First-principles data

[DFT-PBEsol] zinc-blende GeSi, Zn replacing Si (Zn(Si)), ordered cell, defect charge -2: distance from Zn to Ge (the 4 nearest Ge) = 2.37 Å, stretching force constant between Zn and Ge (the 4 nearest Ge) = 6.5 eV/Å²